Within r2SCAN, InSnI3 (Pnma) is found to have a density of 4.98 g/cm³, an energy above competing phases of 16 meV/atom and a cohesive energy of 2.41 eV/atom.
Within r²SCAN+rVV10, AlGe₃Te₅ (P3m1) (treated as non-magnetic) is found to have a density of 5.96 g/cm³, a cohesive energy of 3.33 eV/atom and a states at Fermi level of 0.28 per eV per atom.
SnNb₂S₆ (P-3m1) was studied in r²SCAN+rVV10, where its density equals 4.42 g/cm³, its energy above competing phases equals 51 meV/atom, its cohesive energy equals 4.88 eV/atom and its states at Fermi level equals 0.41 per eV per atom.
Co₂MoN₃ (Imm2) was studied in r2SCAN, where its density equals 6.44 g/cm³, its energy above competing phases equals 101 meV/atom, its cohesive energy equals 5.05 eV/atom and its states at Fermi level equals 0.36 per eV per atom.
Ti₂SiB₂ (P-6m2) was studied in r2SCAN, where its density equals 4.28 g/cm³, its cohesive energy equals 6.17 eV/atom and its states at Fermi level equals 0.228 per eV per atom.
RbCa3FeTa3O13 (P21) was studied in r2SCAN, where its density equals 6.06 g/cm³, its energy above competing phases equals 14 meV/atom and its cohesive energy equals 6.41 eV/atom.
Within r2SCAN, Fe3AlTe2 (P63/mmc) is found to have a density of 6.03 g/cm³, an energy above competing phases of 141 meV/atom, a cohesive energy of 3.80 eV/atom and a states at Fermi level of 0.65 per eV per atom.
Within r2SCAN, Ti3Ag2Al4 (Cmmm) is found to have a density of 5.32 g/cm³, an energy above competing phases of 51 meV/atom, a cohesive energy of 4.10 eV/atom and a states at Fermi level of 0.41 per eV per atom.